## isolated Be⁰–Ni⁰ atom pair, lowest-energy spin-unrestricted solution found
scalar-relativistic PBE0 results
remark: unlike r2SCAN's
difference between the numbers of majority- and minority-spin electrons at 0.25 Å: 0.00
difference between the numbers of majority- and minority-spin electrons at 0.3 Å: 0.00
difference between the numbers of majority- and minority-spin electrons at 0.35 Å: 0.00
difference between the numbers of majority- and minority-spin electrons at 0.4 Å: 0.00
difference between the numbers of majority- and minority-spin electrons at 0.45 Å: 0.00
difference between the numbers of majority- and minority-spin electrons at 0.5 Å: 0.00

## isolated V⁰–Cs⁰ atom pair, lowest-energy spin-unrestricted solution found
scalar-relativistic Hartree-Fock results
remark: unlike r2SCAN's
difference between the numbers of majority- and minority-spin electrons at 0.4 Å: 2
difference between the numbers of majority- and minority-spin electrons at 1.3 Å: 6
difference between the numbers of majority- and minority-spin electrons at 1.4 Å: 6
difference between the numbers of majority- and minority-spin electrons at 1.5 Å: 6
difference between the numbers of majority- and minority-spin electrons at 1.6 Å: 6
difference between the numbers of majority- and minority-spin electrons at 1.8 Å: 6

## an isolated pair of neutral Ti and Ba atoms, lowest electronic state found, spin-unrestricted
scalar-relativistic Hartree-Fock results
remark: unlike r2SCAN's
difference between the numbers of majority- and minority-spin electrons at 1.2 Å: 6
difference between the numbers of majority- and minority-spin electrons at 1.3 Å: 6
difference between the numbers of majority- and minority-spin electrons at 1.4 Å: 6
difference between the numbers of majority- and minority-spin electrons at 2.6 Å: 6

## isolated Cl⁰–Ba⁰ atom pair, lowest-energy spin-unrestricted solution found
scalar-relativistic r2SCAN results
difference between the numbers of majority- and minority-spin electrons at 1.4 Å: 1
difference between the numbers of majority- and minority-spin electrons at 1.5 Å: 1
difference between the numbers of majority- and minority-spin electrons at 1.6 Å: 1
difference between the numbers of majority- and minority-spin electrons at 1.8 Å: 1
difference between the numbers of majority- and minority-spin electrons at 2 Å: 1
difference between the numbers of majority- and minority-spin electrons at 2.2 Å: 1

## isolated F⁰–W⁰ atom pair, lowest-energy spin-unrestricted solution found
scalar-relativistic r2SCAN results
difference between the numbers of majority- and minority-spin electrons at 1.1 Å: 1
difference between the numbers of majority- and minority-spin electrons at 1.2 Å: 1
difference between the numbers of majority- and minority-spin electrons at 1.3 Å: 1
difference between the numbers of majority- and minority-spin electrons at 1.4 Å: 1
difference between the numbers of majority- and minority-spin electrons at 1.5 Å: 3
difference between the numbers of majority- and minority-spin electrons at 1.6 Å: 5

## isolated Mg⁰–Kr⁰ atom pair, lowest-energy spin-unrestricted solution found
scalar-relativistic MP2 results
remark: unlike r2SCAN's
difference between the numbers of majority- and minority-spin electrons at 0.3 Å: 2
difference between the numbers of majority- and minority-spin electrons at 0.35 Å: 2
difference between the numbers of majority- and minority-spin electrons at 0.4 Å: 2
difference between the numbers of majority- and minority-spin electrons at 0.45 Å: 2
difference between the numbers of majority- and minority-spin electrons at 0.5 Å: 2
difference between the numbers of majority- and minority-spin electrons at 0.6 Å: 2

## isolated Br⁰–Rb⁰ atom pair, lowest-energy spin-unrestricted solution found
scalar-relativistic r2SCAN results
difference between the numbers of majority- and minority-spin electrons at 0.3 Å: 0.00
difference between the numbers of majority- and minority-spin electrons at 0.35 Å: 0.00
difference between the numbers of majority- and minority-spin electrons at 0.45 Å: 0.00
difference between the numbers of majority- and minority-spin electrons at 0.5 Å: 0.00
difference between the numbers of majority- and minority-spin electrons at 0.6 Å: 2
difference between the numbers of majority- and minority-spin electrons at 0.7 Å: 2

## an isolated pair of neutral Te and Pt atoms, lowest electronic state found, spin-unrestricted
scalar-relativistic PBE0 results
remark: unlike r2SCAN's
difference between the numbers of majority- and minority-spin electrons at 0.4 Å: 0.00

## isolated Ne⁰–S⁰ atom pair, lowest-energy spin-unrestricted solution found
scalar-relativistic MP2 results
remark: unlike r2SCAN's
difference between the numbers of majority- and minority-spin electrons at 0.15 Å: 0.00
difference between the numbers of majority- and minority-spin electrons at 0.2 Å: 0.00
difference between the numbers of majority- and minority-spin electrons at 0.25 Å: 0.00
difference between the numbers of majority- and minority-spin electrons at 0.3 Å: 0.00
difference between the numbers of majority- and minority-spin electrons at 0.35 Å: 0.00
difference between the numbers of majority- and minority-spin electrons at 1.8 Å: 0.00

## isolated Ga⁰–Au⁰ atom pair, lowest-energy spin-unrestricted solution found
scalar-relativistic Hartree-Fock results
remark: unlike r2SCAN's
difference between the numbers of majority- and minority-spin electrons at 1.3 Å: 2

## isolated H⁰–Sr⁰ atom pair, lowest-energy spin-unrestricted solution found
scalar-relativistic r2SCAN results
difference between the numbers of majority- and minority-spin electrons at 1.4 Å: 1
difference between the numbers of majority- and minority-spin electrons at 1.5 Å: 1
difference between the numbers of majority- and minority-spin electrons at 1.6 Å: 1

## isolated Ne⁰–Rb⁰ atom pair, lowest-energy spin-unrestricted solution found
scalar-relativistic r2SCAN results
difference between the numbers of majority- and minority-spin electrons at 1.1 Å: 1
difference between the numbers of majority- and minority-spin electrons at 1.2 Å: 1
difference between the numbers of majority- and minority-spin electrons at 1.3 Å: 1
difference between the numbers of majority- and minority-spin electrons at 1.4 Å: 1
difference between the numbers of majority- and minority-spin electrons at 1.5 Å: 1
difference between the numbers of majority- and minority-spin electrons at 1.6 Å: 1

## an isolated pair of neutral Ne and Mn atoms, lowest electronic state found, spin-unrestricted
scalar-relativistic Hartree-Fock results
remark: unlike r2SCAN's
difference between the numbers of majority- and minority-spin electrons at 0.35 Å: 1
difference between the numbers of majority- and minority-spin electrons at 0.4 Å: 3
difference between the numbers of majority- and minority-spin electrons at 0.9 Å: 3
difference between the numbers of majority- and minority-spin electrons at 1.2 Å: 5
difference between the numbers of majority- and minority-spin electrons at 1.3 Å: 5

## isolated Mo⁰–W⁰ atom pair, lowest-energy spin-unrestricted solution found
scalar-relativistic r2SCAN results
remark: spin-contaminated, so the true ground state's may differ
difference between the numbers of majority- and minority-spin electrons at 0.8 Å: 0.00
difference between the numbers of majority- and minority-spin electrons at 0.9 Å: 0.00
difference between the numbers of majority- and minority-spin electrons at 1 Å: 0.00
difference between the numbers of majority- and minority-spin electrons at 1.1 Å: 0.00
difference between the numbers of majority- and minority-spin electrons at 1.2 Å: 0.00
difference between the numbers of majority- and minority-spin electrons at 1.3 Å: 0.00

## isolated Sn⁰–Xe⁰ atom pair, lowest-energy spin-unrestricted solution found
scalar-relativistic r2SCAN results
difference between the numbers of majority- and minority-spin electrons at 1 Å: 2
difference between the numbers of majority- and minority-spin electrons at 1.1 Å: 2
difference between the numbers of majority- and minority-spin electrons at 1.2 Å: 2
difference between the numbers of majority- and minority-spin electrons at 1.3 Å: 2
difference between the numbers of majority- and minority-spin electrons at 1.4 Å: 2
difference between the numbers of majority- and minority-spin electrons at 1.5 Å: 2

## isolated Tc⁰–Ba⁰ atom pair, lowest-energy spin-unrestricted solution found
scalar-relativistic Hartree-Fock results
remark: unlike r2SCAN's
difference between the numbers of majority- and minority-spin electrons at 0.6 Å: 5
difference between the numbers of majority- and minority-spin electrons at 1.8 Å: 3
difference between the numbers of majority- and minority-spin electrons at 2 Å: 3

## isolated As⁰–In⁰ atom pair, lowest-energy spin-unrestricted solution found
scalar-relativistic r2SCAN results
difference between the numbers of majority- and minority-spin electrons at 0.3 Å: 0.00
difference between the numbers of majority- and minority-spin electrons at 0.35 Å: 2
difference between the numbers of majority- and minority-spin electrons at 0.45 Å: 2
difference between the numbers of majority- and minority-spin electrons at 0.5 Å: 2
difference between the numbers of majority- and minority-spin electrons at 0.6 Å: 2
difference between the numbers of majority- and minority-spin electrons at 0.8 Å: 0.00

## an isolated pair of neutral P and Lu atoms, lowest electronic state found, spin-unrestricted
scalar-relativistic r2SCAN results
difference between the numbers of majority- and minority-spin electrons at 1.2 Å: 2
difference between the numbers of majority- and minority-spin electrons at 1.3 Å: 0.00
difference between the numbers of majority- and minority-spin electrons at 1.8 Å: 0.00
difference between the numbers of majority- and minority-spin electrons at 2 Å: 0.00
difference between the numbers of majority- and minority-spin electrons at 2.2 Å: 0.00

## an isolated pair of neutral Si and Hg atoms, lowest electronic state found, spin-unrestricted
scalar-relativistic r2SCAN results
difference between the numbers of majority- and minority-spin electrons at 0.6 Å: 0.00
difference between the numbers of majority- and minority-spin electrons at 0.7 Å: 0.00
difference between the numbers of majority- and minority-spin electrons at 0.8 Å: 0.00
difference between the numbers of majority- and minority-spin electrons at 0.9 Å: 2
difference between the numbers of majority- and minority-spin electrons at 1 Å: 2
difference between the numbers of majority- and minority-spin electrons at 1.1 Å: 2

## isolated S⁰–Fe⁰ atom pair, lowest-energy spin-unrestricted solution found
scalar-relativistic r2SCAN results
difference between the numbers of majority- and minority-spin electrons at 1.8 Å: 4

## isolated Cd⁰–Bi⁰ atom pair, lowest-energy spin-unrestricted solution found
scalar-relativistic r2SCAN results
difference between the numbers of majority- and minority-spin electrons at 1.6 Å: 1
difference between the numbers of majority- and minority-spin electrons at 1.8 Å: 1
difference between the numbers of majority- and minority-spin electrons at 2 Å: 1
difference between the numbers of majority- and minority-spin electrons at 2.2 Å: 1
difference between the numbers of majority- and minority-spin electrons at 2.4 Å: 1
difference between the numbers of majority- and minority-spin electrons at 2.6 Å: 3

## isolated neutral V–V diatomic system, lowest-energy spin-unrestricted solution found
scalar-relativistic r2SCAN results
difference between the numbers of majority- and minority-spin electrons at 0.25 Å: 2
difference between the numbers of majority- and minority-spin electrons at 0.3 Å: 2
difference between the numbers of majority- and minority-spin electrons at 0.35 Å: 2
difference between the numbers of majority- and minority-spin electrons at 0.4 Å: 2
difference between the numbers of majority- and minority-spin electrons at 0.45 Å: 2
difference between the numbers of majority- and minority-spin electrons at 0.5 Å: 2

## isolated Mn⁰–Pb⁰ atom pair, lowest-energy spin-unrestricted solution found
scalar-relativistic Hartree-Fock results
remark: unlike r2SCAN's
difference between the numbers of majority- and minority-spin electrons at 1 Å: 5
difference between the numbers of majority- and minority-spin electrons at 1.2 Å: 5
difference between the numbers of majority- and minority-spin electrons at 1.3 Å: 7
difference between the numbers of majority- and minority-spin electrons at 1.4 Å: 7
difference between the numbers of majority- and minority-spin electrons at 1.5 Å: 5

## isolated Y⁰–Ag⁰ atom pair, lowest-energy spin-unrestricted solution found
scalar-relativistic Hartree-Fock results
remark: unlike r2SCAN's
difference between the numbers of majority- and minority-spin electrons at 0.3 Å: 4
difference between the numbers of majority- and minority-spin electrons at 0.5 Å: 4
difference between the numbers of majority- and minority-spin electrons at 0.7 Å: 4
difference between the numbers of majority- and minority-spin electrons at 2 Å: 2
difference between the numbers of majority- and minority-spin electrons at 2.2 Å: 2
difference between the numbers of majority- and minority-spin electrons at 2.4 Å: 2

## isolated Pd⁰–Cs⁰ atom pair, lowest-energy spin-unrestricted solution found
scalar-relativistic r2SCAN results
difference between the numbers of majority- and minority-spin electrons at 0.8 Å: 3
difference between the numbers of majority- and minority-spin electrons at 0.9 Å: 1
difference between the numbers of majority- and minority-spin electrons at 1 Å: 1
difference between the numbers of majority- and minority-spin electrons at 1.1 Å: 1
difference between the numbers of majority- and minority-spin electrons at 1.2 Å: 1
difference between the numbers of majority- and minority-spin electrons at 1.3 Å: 1

## an isolated pair of neutral Ne and La atoms, lowest electronic state found, spin-unrestricted
scalar-relativistic Hartree-Fock results
remark: unlike r2SCAN's
difference between the numbers of majority- and minority-spin electrons at 0.4 Å: 3
difference between the numbers of majority- and minority-spin electrons at 0.5 Å: 5
difference between the numbers of majority- and minority-spin electrons at 0.9 Å: 3
difference between the numbers of majority- and minority-spin electrons at 2.2 Å: 3
difference between the numbers of majority- and minority-spin electrons at 2.4 Å: 3
difference between the numbers of majority- and minority-spin electrons at 2.6 Å: 3

## an isolated pair of neutral Be and Se atoms, lowest electronic state found, spin-unrestricted
scalar-relativistic r2SCAN results
difference between the numbers of majority- and minority-spin electrons at 0.9 Å: 0.00
difference between the numbers of majority- and minority-spin electrons at 1 Å: 0.00
difference between the numbers of majority- and minority-spin electrons at 1.1 Å: 0.00
difference between the numbers of majority- and minority-spin electrons at 1.2 Å: 0.00
difference between the numbers of majority- and minority-spin electrons at 1.3 Å: 0.00
difference between the numbers of majority- and minority-spin electrons at 1.4 Å: 0.00

## isolated F⁰–Lu⁰ atom pair, lowest-energy spin-unrestricted solution found
scalar-relativistic CCSD(T) results
remark: unlike r2SCAN's
difference between the numbers of majority- and minority-spin electrons at 0.45 Å: 2
difference between the numbers of majority- and minority-spin electrons at 0.5 Å: 2
difference between the numbers of majority- and minority-spin electrons at 0.6 Å: 2
difference between the numbers of majority- and minority-spin electrons at 0.7 Å: 2

## isolated Sb⁰–Pb⁰ atom pair, lowest-energy spin-unrestricted solution found
scalar-relativistic r2SCAN results
remark: spin-contaminated, so the true ground state's may differ
difference between the numbers of majority- and minority-spin electrons at 0.9 Å: 1

## an isolated pair of neutral Nb and In atoms, lowest electronic state found, spin-unrestricted
scalar-relativistic LDA results
remark: unlike r2SCAN's
difference between the numbers of majority- and minority-spin electrons at 0.4 Å: 2
difference between the numbers of majority- and minority-spin electrons at 0.45 Å: 2
difference between the numbers of majority- and minority-spin electrons at 1.6 Å: 2
difference between the numbers of majority- and minority-spin electrons at 2 Å: 2

## isolated He⁰–Os⁰ atom pair, lowest-energy spin-unrestricted solution found
scalar-relativistic r2SCAN results
remark: spin-contaminated, so the true ground state's may differ
difference between the numbers of majority- and minority-spin electrons at 0.35 Å: 0.00
difference between the numbers of majority- and minority-spin electrons at 0.4 Å: 0.00
difference between the numbers of majority- and minority-spin electrons at 0.45 Å: 0.00
difference between the numbers of majority- and minority-spin electrons at 0.5 Å: 0.00
difference between the numbers of majority- and minority-spin electrons at 0.6 Å: 0.00
difference between the numbers of majority- and minority-spin electrons at 0.7 Å: 0.00

## isolated Ga⁰–Zr⁰ atom pair, lowest-energy spin-unrestricted solution found
scalar-relativistic r2SCAN results
difference between the numbers of majority- and minority-spin electrons at 0.3 Å: 3
difference between the numbers of majority- and minority-spin electrons at 0.35 Å: 1
difference between the numbers of majority- and minority-spin electrons at 0.4 Å: 1
difference between the numbers of majority- and minority-spin electrons at 0.45 Å: 1
difference between the numbers of majority- and minority-spin electrons at 0.5 Å: 1
difference between the numbers of majority- and minority-spin electrons at 0.6 Å: 3